WPd3Cu2 (space group P4/mmm), +1% biaxial strain parallel to (001) by r2SCAN meta-GGA → DOS near E_F (about ±0.2 eV) 0.527 states/eV per atom, strain-induced change in total energy 1.288 meV per atom, average in-plane stress (tensile positive) 1.452 GPa
VCr7 (space group I4/mmm) by optB88-vdW → DOS near E_F (about ±0.2 eV) 0.638 states/eV per atom
MnBi2O6 (space group P-31m) by r2SCAN meta-GGA (remark: not the ground state) → DOS near E_F (about ±0.2 eV) 0.325 states/eV per atom, spin polarization P close to the Fermi level -4.12 %, maximum local spin moment 2.951 μB
YFe2GeP (space group I4mm), [110] axis strained uniaxially by -2.4% by AM05 → DOS near E_F (about ±0.2 eV) 0.625 states/eV per atom
Hf2TiSe6 (space group C2/m), [010] axis strained uniaxially by -1% by BEEF-vdW → DOS near E_F (about ±0.2 eV) 0.114 states/eV per atom
BaAlBr6 (space group Fm-3m) by rSCAN → DOS near E_F (about ±0.2 eV) 1.345 states/eV per atom
Sc5Ir4Pd (space group P4/mmm) by HSE06 hybrid DFT → DOS near E_F (about ±0.2 eV) 0.193 states/eV per atom
Cu2NiSn (space group P4/nmm), at the lattice parameters of Ag2NiSn by DFT-LDA → DOS near E_F (about ±0.2 eV) 0.545 states/eV per atom
Zr4SnC2Se (space group P-6m2), -2.25% biaxial strain in the (0001) plane by DFT-LDA → DOS near E_F (about ±0.2 eV) 0.323 states/eV per atom
NiAgIn4 (space group P4/mmm) by r2SCAN meta-GGA → DOS near E_F (about ±0.2 eV) 0.344 states/eV per atom
ScRhSnAl4 (space group P4/mmm), +1% biaxial strain in the (100) plane, other dimensions held by HISS → DOS near E_F (about ±0.2 eV) 0.239 states/eV per atom, strain-induced change in total energy 2.835 meV per atom, average in-plane stress (tensile positive) 2.548 GPa
VZnCd2Al3 (space group C2/m) by HSE12 → DOS near E_F (about ±0.2 eV) 0.239 states/eV per atom
NpCo2Si2 (space group I4/mmm) by HSE06 hybrid DFT (remark: not the ground state) → DOS near E_F (about ±0.2 eV) 0.317 states/eV per atom, spin polarization P close to the Fermi level 35.69 %, maximum local spin moment 3.154 μB
Si5Ge3C2 (space group Cm), pressurized to 3 GPa by r2SCAN meta-GGA → DOS near E_F (about ±0.2 eV) 0.057 states/eV per atom
In2BPAs2 (space group Imm2) by DFT (PBEsol) → DOS near E_F (about ±0.2 eV) 0.091 states/eV per atom
NbAu (space group P4/mmm), -1% biaxial strain parallel to (001) by HSE06 hybrid DFT → DOS near E_F (about ±0.2 eV) 0.612 states/eV per atom, mean Fermi velocity ⟨v_F⟩ 6.792 10⁵ m/s, average in-plane stress (tensile positive) -3.252 GPa
Pd2AlPb3 (space group Fmm2), at the lattice parameters of Pd2InPb3 by HSEsol → DOS near E_F (about ±0.2 eV) 0.343 states/eV per atom
Hf7Si (space group I4/mmm) by mTASK → DOS near E_F (about ±0.2 eV) 0.858 states/eV per atom
AgSb2Se4 (space group R-3m) by r2SCAN+D3(BJ) (remark: doubtful) → DOS near E_F (about ±0.2 eV) 0.442 states/eV per atom
La2Pd4Pt2In (space group C2/m) by HSE06 hybrid DFT → DOS near E_F (about ±0.2 eV) 0.319 states/eV per atom
PtCo2Pd (space group P3m1), at the lattice parameters of FeCo2Pd by HSEsol → DOS near E_F (about ±0.2 eV) 0.535 states/eV per atom, spin polarization P close to the Fermi level -56.66 %, maximum local spin moment 2.174 μB
Mg2PdO3 (space group Immm), shear strain of +6.75% between the [100] and [010] directions by DFT (PBEsol) → DOS near E_F (about ±0.2 eV) 0.617 states/eV per atom, strain-induced change in total energy 11.14 meV per atom, shear stress σ_s 5.277 GPa
A15 V3Au (space group Pm-3n), [110] axis strained uniaxially by -2% by DFT-LDA → DOS near E_F (about ±0.2 eV) 1.774 states/eV per atom
In7Te (space group Fm-3m), uniaxial [110] strain of +1.5%, laterally clamped by DFT-LDA (remark: doubtful: the k-mesh, or the interpolation on it, may be too coarse) → DOS near E_F (about ±0.2 eV) 0.384 states/eV per atom
Pd3TeSSe4 (space group P3m1) by r2SCAN+D3(BJ) → DOS near E_F (about ±0.2 eV) 0.414 states/eV per atom
CoTe (space group I4/m) by r2SCAN+SOC → DOS near E_F (about ±0.2 eV) 0.730 states/eV per atom
NbTiMoS6 (space group P3m1), -2% biaxial strain parallel to (0001) by r2SCAN+rVV10 (remark: doubtful: the average over energy may be far from the value at the Fermi level itself, and can even change the other way) → DOS near E_F (about ±0.2 eV) 0.402 states/eV per atom
MoFeIr2 (space group P4/mmm), uniaxial [001] strain of +2.4%, laterally clamped by r2SCAN+SOC → DOS near E_F (about ±0.2 eV) 0.671 states/eV per atom, mean Fermi velocity ⟨v_F⟩ 4.039 10⁵ m/s, strain-induced change in total energy 12.88 meV per atom, uniaxial stress (tension positive) 12.37 GPa
ScCo3B2 (space group P6/mmm), shear strain of +0.75% between the [11-20] and [0001] directions by DFT (PBEsol) → DOS near E_F (about ±0.2 eV) 0.520 states/eV per atom, strain-induced change in total energy 0.280 meV per atom, shear stress σ_s 1.206 GPa
PbSrCrSnO6 (space group F-43m), at the lattice parameters of BaSrCrSnO6 by r2SCAN meta-GGA (remark: doubtful: the average over energy may be far from the value at the Fermi level itself, and can even change the other way) → DOS near E_F (about ±0.2 eV) 0.425 states/eV per atom
AlB4NAs4 (space group R3m), pressurized to 5 GPa by HSE06 hybrid DFT (remark: doubtful) → DOS near E_F (about ±0.2 eV) 0.097 states/eV per atom
Si3Te4 (space group R-3m) by rev-vdW-DF2 → DOS near E_F (about ±0.2 eV) 0.432 states/eV per atom